| Formula | Space group | System | Theory | Remark | Result |
|---|---|---|---|---|---|
| hydroxylated monoclinic-phase HfO2(-111) with 2.3 terminal OH/nm² and 2.3 bridging OH/nm², after adsorbing 1.5 HF/nm² | - | surface unit cell of 1.31 nm² | r2SCAN+rVV10 | - | highest occupied level of the slab (relative to vacuum) -6.68 eV; lowest unoccupied level of the slab (relative to vacuum) -1.86 eV |
| gas-phase ion-pair formation e⁻ + Mo(allyl) → Mo⁺ + allyl⁻ + e⁻ | - | - | B2GP-PLYP-D3(BJ)//ωB97X-D3(BJ) | not checked against measurements | thermochemical threshold energy at 0 K 8.52 eV |
| initially unpassivated aluminum (110) surface with bromine adsorbed to an areal density of 17.8 atoms/nm² | - | removal of one surface atom as AlBr2(g), surface unit cell of 0.90 nm² | rev-vdW-DF2//r2SCAN+rVV10 | not checked against measurements; a rebuilt layer, which a real surface needn't reach; an upper bound | removal energy (at the easiest site found, with any ligands taken from the surface) 1.06 eV |
| InF3(01-12) surface | - | reaction In* + 3 F* + 3 C2H6(g) → In vacancy + In(C2H5)3(g) + 3 HF(g) at a top In atom (originally bonded to 6 F), surface unit cell of 1.17 nm² | rev-vdW-DF2//r2SCAN+rVV10 | r2SCAN+rVV10 missed its lab check on which materials etch | overall reaction energy per atom removed 7.02 eV |
| the aqueous cleavage of the Sb-O bond of Sb(OH)2-OSb(OH)2 (a cluster model of the native oxide of a III-V compound of Sb) by HCl | - | 3 further explicit waters, etchant at 1 mol/L, its parts already together, associative path | ωB97M-V/C-PCM//B3LYP-D4 | this method missed its lab check | Gibbs energy barrier at 25 °C (largest rise from the reactants or any minimum reached first, even off the path) 23.5 kJ/mol; log10 of the Eyring rate per bond in s⁻¹ (25 °C, 1 mol/L of preassociated etchant) 8.7 |
| InGaZnO4 with an amorphous structure | - | O atom (bonded to 1 In, 1 Ga and 2 Zn; 3.16 Å from the defect) at an O vacancy holding one H (charge -1; as H on metal; the missing O was bonded to 1 In and 2 Zn; nearest metals Zn at 1.9 Å, In at 2.2 Å, Zn at 2.4 Å, Ga at 3.0 Å and Zn at 3.5 Å) | DFT (r2SCAN) | not checked against measurements; a learned potential made the glass; metals trap two of the electrons, and in HSE06 such forms are almost never as stable as charge +1; without the cell's charged background, about 0.2 eV higher per unit of positive charge; with the core hole its sign may differ | initial-state O 1s binding-energy shift (relative to its element's mean in the defect-free film) 0.66 eV; initial-state O 1s binding-energy shift (relative to the same atom without the defect) 0.12 eV |
| Cu at the (11-23)[1-100] symmetric tilt grain boundary in hcp Ru | - | substituting for Ru, 3.63 solute atoms per nm² | DFT (r2SCAN) | - | shortest Cu-Ru distance 2.59 Å; Bader charge of the Cu solute 0.10 e; expansion normal to the boundary, relative to the clean one -0.04 Å |
| gaseous Ru(EtCp)⁻ | - | triplet, anion of: (ethylcyclopentadienyl)ruthenium | B2GP-PLYP-D3(BJ)//ωB97X-D3(BJ) | the singlet is spin-contaminated, so the true gap is probably about twice this; a ground state's spin is unsure | electronic energy of the singlet relative to the triplet 0.25 eV |
| α-cristobalite SiO2(101) surface with 4.9 single silanol groups per nm² | - | N atom (in C6H17N3Sn; bonded to 2 C and Sn; accepting an H bond from O; one of 3 alike) of the adsorbed product of the step O-Sn(NMe2)3* + H → O-Sn(NMe2)2(NMeCH2)* + H2 (earlier: Sn(NMe2)4 binds at O-H and loses NMe2 as HNMe2), adsorption density 0.61 nm⁻² | r2SCAN ΔSCF on r2SCAN+rVV10 geometries | its lab check passed, but had no case like this; the product may have lower forms; less sure, as electrons probably drifted into a level that the hole pulls down | core-level N 1s binding energy (from the vacuum level of the adsorbate-free surface, calibrated to one measured line) 404.36 eV |
| gaseous PdF4 | - | name: palladium tetrafluoride | B2GP-PLYP-D3(BJ)//ωB97X-D3(BJ) | not checked against measurements; the double hybrid and the other functionals disagree; an electronic state is unsure | vertical ionization energy 14.60 eV |
| the reaction SiHCH2CHCH2* → SiCH2CHCH2* + H* on Co/Si-terminated CoSi(100) | - | - | harmonic transition-state theory on RPBE//rev-vdW-DF2 | - | log10 of the forward rate constant in s⁻¹ (200 °C) 10.5; log10 of the forward rate constant in s⁻¹ (300 °C) 11.0; log10 of the forward rate constant in s⁻¹ (400 °C) 11.4; log10 of the backward rate constant in s⁻¹ (300 °C, per site at unit coverages) 12.8 |
| beta-Ga2O3 | C2/m, no. 12 | H interstitial (H(i)), charge +1, Cs symmetry, local vibrational mode: the 3rd highest of 3, a bend or wag of H across its bond to O | DFT (r2SCAN) | - | isotope shift of the harmonic wavenumber (D in place of the defect's H) -380.2 cm-1; harmonic H/D wavenumber ratio (D in place of the defect's H) 1.385; isotope shift of the harmonic wavenumber (¹⁸O in place of ¹⁶O at an O 1.06 Å from the defect's H) -1.8 cm-1 |